compound; symmetry; method; energy relative to the P4/mmm phase [meV/atom]
ordered Sr0.5Ca0.5Te; R3m; PET-OMat-S (machine-learned potential); 49.81